Simulation summary

DFT (LDA) gives CdZn2S2Se (I-4m2) a heat of formation of -0.76 eV per atom.
SevenNet-0 (machine-learned potential) gives the silver copper gallium arsenide Ag4CuGaAs (P4/mmm, #123) (remark: doubtful: it relaxed to a cell whose proportions differ from the given one's by over 8%) a heat of formation of 0.04 eV per atom.
r²SCAN-L predicts that MgScCu3Ag (R3m) has a heat of formation of -0.15 eV per atom.
DFT-PBEsol gives the Pd-In-Tl-Ga compound Pd6In3Tl2Ga (Cmmm, #65) a heat of formation of -0.39 eV per atom.
DFT-PBEsol gives the strontium copper arsenide SrCu4As2 (R-3m, #166) a heat of formation of -0.36 eV per atom.
BEEF-vdW predicts that Pt2SSe2Te (P3m1, #156) has a heat of formation of -0.31 eV per atom.
PET-MAD-S 1.6+D3(BJ) (machine-learned potential) gives B2NP (Pmn2_1, #31) a heat of formation of -0.41 eV per atom.
DFT-HSE06 predicts that the V-Ti-Re compound V9Ti2Re (Cmmm, #65) has a heat of formation of -0.07 eV per atom.
PET-OMat-S (machine-learned potential) predicts that GaAlB2N4 (Amm2, #38) has a heat of formation of -0.78 eV per atom.
PBEsol+D3(BJ) gives CdAsO2Cl (P2_1/m, #11) (remark: doubtful: it includes the strain energy of another functional's geometry) a heat of formation of -1.23 eV per atom.
DFT-PBEsol predicts that the mercury bismuth phosphide HgBiP (R3m, #160) has a heat of formation of 0.15 eV per atom.
DFT-HSE06 gives the Mg-Rh-Cu compound Mg4RhCu3 (P4/mmm, #123) (remark: doubtful: it includes the strain energy of another functional's geometry) a heat of formation of -0.24 eV per atom.
PET-OMAD-S (machine-learned potential) gives the yttrium zirconium boride YZrB4 (P6/mmm, #191) a heat of formation of -0.88 eV per atom.
DFT-r2SCAN predicts that Sr2CuO2F2 (I4/mmm) has a heat of formation of -2.90 eV per atom.
DFT-r2SCAN predicts that the cesium scandium bismuth telluride Cs2ScBiTe4 (P2/m, #10) has a heat of formation of -1.10 eV per atom.
r²SCAN+D3(BJ) gives Ba3Ca3Sr2Ta4O18 (P-6, #174) a heat of formation of -3.28 eV per atom.